Simulation summary

When a metal–insulator–metal stack of a-HfO$_2$ between TiN(111) electrodes, with 5.2 more O atoms per nm² (interface 2) is calculated with DFT-r2SCAN (remark: one small model of the interface), the electrode/dielectric interfacial bond density, Ti (electrode) to O (oxide) is 38.7 per nm² and the average Ti-O bond length at the electrode/oxide interface, from electrode to oxide is 2.19 Å.